Simulation summary

crystal & case & functional & remark & quadrupole coupling C_Q of ¹⁷O [MHz] \\
\hline
amorphous In-Ga oxide (In:Ga = 1:1) & O atom (bonded to 2 In and 1 Ga; 3.49 Å from the defect) at interstitial H (charge -1; as a hydroxyl; nearest metals Ga at 2.4 Å, Ga at 2.4 Å, Ga at 2.6 Å, In at 2.9 Å and In at 3.1 Å) & LAK on r2SCAN geometries & such values missed their lab check; a learned potential made the glass; it may ionize in a larger cell; metals trap two of the electrons, and in HSE06 such forms are almost never as stable as charge +1; includes a lasting rearrangement of the glass & 5.14 \\